Computed values

Q: What does ωB97M-V/C-PCM//B3LYP-D4 give for the aqueous oxidation of the Si-As bond of Si(OH)3-AsH2 (a cluster model of arsenic-doped silicon) by H2O2 (3 additional explicit water molecules, 1 M etchant, stepwise oxidation) (remark: this method missed its lab check)?
A: The largest free energy barrier at 25 °C measured from the reactants or any preceding minimum is 91.6 kJ/mol and the base-10 logarithm of the per-bond Eyring rate in s⁻¹ at 25 °C and an etchant concentration of 1 mol L⁻¹ is -3.3.

Q: What does r²SCAN+rVV10 give for the reaction benzotriazole → C6H4N3* + H* (by C-H scission) on clean tungsten (110) surface (A = 1.13 nm² per cell) (remark: this method missed its lab check on barriers)?
A: The activation energy Ea referenced to the adsorbed state is 0.69 eV and the ETS − E(separated reactants) is -3.60 eV.

Task: estimate the r²SCAN+rVV10 result for the etch step (*Ge)(*GeH)(*Si)Si(OH) + HCl(g) → (*Ge)(*GeH)(*Si)SiCl + H2O(g) (HCl replacing OH) on Si0.5Ge0.5(100), with OH on each dimer's Si and H on its Ge, on alternate sides of the row (at the Si that starts bonded to O at 1.66, Si at 2.36, Ge at 2.40 and Ge at 2.47 Å, whose 1.66 Å bond breaks, 1.22 nm² cell) (remark: one random arrangement of the alloy; so low a frequency is only rough).
Answer: TS imag. freq. (lower limit) 131 1/cm

Q: What does PW6B95-D3(BJ)//ωB97X-D3(BJ) give for the gas-phase reaction Si(CH3)2(N(CH3)2)2 + cyclo[NHSiH2NHSiH2] → Si(CH3)2(N(CH3)2)(cyclo[NSiH2NHSiH2]) + HN(CH3)2 (second reactant: a molecular model of a silazane ring of two Si; surface modeled: silicon nitride) (remark: not checked against measurements; a structure keeps a stray imaginary mode)?
A: The enthalpy of the singlet transition state relative to the separated reactants at 298 K is 109.6 kJ/mol.

Task: estimate the transition-state theory on optB88-vdW//r²SCAN+rVV10 (no better than guessing on published processes) result for the initial uptake of MoCl5 after the inhibitor trimethoxy(propyl)silane (100 Pa; a full layer wherever it stays) on clean Pt(111) compared with amorphous SiO2 with an OH density of 4.1 nm⁻² (10 Pa precursor partial pressure) (remark: r2SCAN+rVV10 missed its lab check on sticking probabilities; first steps on ideal surfaces, not a film's selectivity; one patch of a glass that a learned potential made; the limits are for a further step that takes 1 s or no time; the slab has a lower form; this approach missed its lab check on selectivity; uptake on Pt(111) is rough; uptake on SiO2 may be too low).
Answer: lower bound on log10(r_uptake on Pt(111) / r_uptake on SiO2) at 550 °C -2.0 and upper bound on log10 of the uptake-rate ratio, Pt(111) to SiO2, at 550 °C 1.0

Q: What does r²SCAN-D4//ωB97X-D3(BJ) give for the vapor-phase abstraction reaction of SiH3N(CH3)2 with hydrogen atoms producing SiH3N(CH2)(CH3) and H2 (remark: the same calculation in ωB97M-V missed its lab check on activation energies)?
A: The enthalpy of the doublet transition state relative to the separated reactants at 298 K is -17.1 kJ/mol.

Q: What does r²SCAN-D4//ωB97X-D3(BJ) give for the gas-phase dissociative electron attachment e⁻ + ZrCp2 → ZrCp⁻ + Cp (remark: not checked against measurements)?
A: The thermodynamic threshold energy at 0 K is 3.97 eV.

Task: estimate the r²SCAN+rVV10 result for the reaction P-O + HF → P-F + H-O of one molecule with one P-O bond in phosphosilicate glass with one P to eight Si (modelled as Si32P4O74) (at one 1.56 Å bond picked as typical, with the attacked P bonded to 4 O, and the leaving O to 1 P and 1 Si at an angle of 143° to the bond, before the molecule comes) (remark: the glass is a bond-switching model).
Answer: Bader atomic charge Q of the attacked phosphorus centre 3.77 e and atoms-in-molecules (AIM) net charge of the leaving oxygen -1.60 e

Q: What does GGA-PBEsol give for a 4-atom Cu cluster on bare α-Al2O3(0001) (unreacted with the surface) (remark: the same calculation in r2SCAN+rVV10 missed its lab check; the flat form isn't level)?
A: The energy of the heaped or upright form less the flat-lying form is 0.58 eV.

Task: estimate the rev-vdW-DF2//r²SCAN+rVV10 result for MeOH adsorbed on bare α-MoO3(010) (molecularly adsorbed at 0.77 per nm²).
Answer: binding energy to the surface (negative if bound) -0.30 eV

Task: estimate the GGA-PBEsol result for Mg-doped tetragonal (P42/nmc) Hf0.5Zr0.5O2 with Mg on 3.12% of cation sites and compensating vacancies on 1.56% of O sites (Zr16Hf15MgO63 SQS supercell, one configuration, matched to the polar phase's (111) plane at -2% biaxial strain, own lowest-energy orientation) (remark: not checked against measurements; the tetragonal cell is distorted, and is tetragonal only on average).
Answer: average high-frequency dielectric constant ε∞ 5.22

Q: What does RPBE on rescaled rev-vdW-DF2 geometries give for stepped Mo(321) with one Mo atom at a depth of 4.0 Å replaced by P (remark: the same calculation in rev-vdW-DF2 missed its lab check on pure metals)?
A: The formation energy of substitutional P at the Mo site relative to PH3(g) − 3/2 H2(g) and Mo(s) is 0.40 eV.

Task: estimate the DD-PBE0 on HSE06 geometries result for interstitial C next to interstitial C in diamond cubic Si (Fd-3m) (charge -1, spin 1/2, about Cs symmetry, nucleus: Si with 2 C at 1.78 to 1.86 Å and 3 Si at 2.32 to 2.48 Å, 1.86 Å from the atom with the most spin, mean of 2 alike) (remark: the isotropic part lacks core polarization).
Answer: A_iso(²⁹Si) 23.9 MHz and anisotropic ²⁹Si hyperfine constant b (A∥ = a + 2b) -0.66 MHz

Task: estimate the r²SCAN+rVV10 result for the reaction [C2H2N3]* + Ru(tmm)(CO)3 → [C2H2N3]Ru(tmm)(CO)2* + CO (Ru(tmm)(CO)3 = tricarbonyl(trimethylenemethane)ruthenium) at a full inhibitor layer of 1,2,4-triazole (bound by triazole + NH2* → C2H2N3* + NH3; 3.4 per nm²), less one molecule per cell, on a-Si3N4 slab terminated by NH2 (4.3 nm⁻²) and NH (4.3 nm⁻²) (A = 1.16 nm² per cell) (remark: not checked against measurements; its edge-sharing tetrahedra may be unusually reactive; one patch of a glass that a learned potential made; the separated products may be too high; the slab has a lower form).
Answer: reaction energy from the separated reactants to the separated products 0.42 eV

Task: estimate the CCSD(T)//PBE0-D3(BJ) result for the gas-phase reaction NbI5 → NbI4 + I (remark: not checked against measurements).
Answer: BDE_298 131.1 kJ/mol

Task: estimate the ωB97X-D3(BJ) result for gaseous GaBr2 (name: gallium dibromide).
Answer: center–ligand internuclear distance R(Ga–Br) 2.298 angstrom and angle subtended at Ga by two Br atoms 119 °

Q: What does RPBE//rev-vdW-DF2 give for AlHI2 on Al-terminated γ-TiAl(110) (remark: the same calculation in rev-vdW-DF2 missed its lab check on binding energies)?
A: The harmonic-oscillator adsorption free energy at 10 Pa, 200 °C is -0.17 eV, the harmonic-oscillator adsorption free energy at 10 Pa, 300 °C is 0.11 eV and the harmonic-oscillator adsorption free energy at 10 Pa, 400 °C is 0.38 eV.

Task: estimate the harmonic transition-state theory on RPBE//rev-vdW-DF2 result for B2* cracking to 2 atomic B* on a CoAl(110) slab with an Al/Co mixed termination (remark: the surface itself rearranges; the saddle has no imaginary mode on a rigid slab).
Answer: log10 kf(200 °C) in s⁻¹ 13.0, log10 kf(300 °C) in s⁻¹ 13.1 and log10 kf(400 °C) in s⁻¹ 13.1

Task: estimate the GGA-PBEsol result for Hf-site As (AsHf) in monoclinic hafnium dioxide (P21/c) (net charge -1 e).
Answer: As self-force constant along the softest principal axis 15.5 eV/Å², on-site force constant of As along the intermediate principal axis 17.2 eV/Å² and on-site force constant of As along the stiffest direction 20.7 eV/Å²

Task: estimate the RPBE on rescaled r²SCAN geometries result for an unsupported 1.19-nm-thick nanosheet with (10-10) faces, made of osmium (Os) (P63/mmc) (10 atomic planes, top and bottom Os-terminated and truncated 0.79 Å above the next plane, [0001] transport at 300 K) (remark: not checked against measurements; functionals differ widely on its moments).
Answer: conductance per unit width in the ballistic limit 16.0 G₀/nm, area-specific ballistic conductance G_bal/A 1.03 ×10¹⁵ S/m², (G_bal/A)/(G_bal/A)_bulk 0.731, ratio of electrical conductivity to that of the bulk for a common constant relaxation time 0.433 and ratio of majority-spin to total ballistic conductance 52 %

Q: What does HSE06 on r²SCAN geometries give for an O atom (bonded to 2 In and 2 Zn at 1.97 to 2.18 Å) in a-In-Zn-O (cation ratio In:Zn = 1:1) (melt-quench model no. 1, without defects) (remark: such values missed their lab check; a learned potential made the glass)?
A: The ¹⁷O C_Q is -1.30 MHz.

Task: estimate the ωB97M-V//ωB97X-D3(BJ) result for gaseous CH2CH2OH (remark: not checked against measurements).
Answer: EA_adiab 0.64 eV

Task: estimate the r²SCAN result for an unsupported 0.69-nm-thick nanosheet with (111) faces, made of aluminum (Al) (Fm-3m) (slab of 3 atomic layers, ordered N adlayer (7.3 atoms/nm²) on the top surface).
Answer: relaxed interlayer distance between layers 1 and 2 from the top 2.519 angstrom and relaxed interlayer distance between layers 2 and 3 from the top 2.367 angstrom

Q: What does RPBE on rescaled rev-vdW-DF2 geometries give for stepped Ir(211) with one Ir atom at a depth of 0.7 Å replaced by Hf (remark: the same calculation in rev-vdW-DF2 missed its lab check on pure metals)?
A: The E_sub (Hf replacing Ir, solid Hf and Ir as references) is -2.85 eV and the energy of segregation from the corresponding site 4.6 Å deep to this site (negative if favorable) is -0.71 eV.